| Compound | Space group | Case | Theory | Result | expt. |
|---|---|---|---|---|---|
| ZrSb2 | Fddd | biaxially strained by -0.75% in the (100) plane | GGA-PBE | d_max from Sb to its first coordination shell 3.241 Å; perpendicular strain ε_⊥ along the (100) normal 0.584 % | - |
| B3 AlSb | - | - | r²SCAN | theoretical density 4.178 g cm⁻³; average nearest-neighbor distance ⟨d_NN⟩ 2.678 Å; a-axis lattice constant 6.184 Å; average Sb-site bond length (4 nearest neighbors) 2.678 Å | density = 4.26 g/cm³ (300 K), a = 6.135 Å (zinc blende) |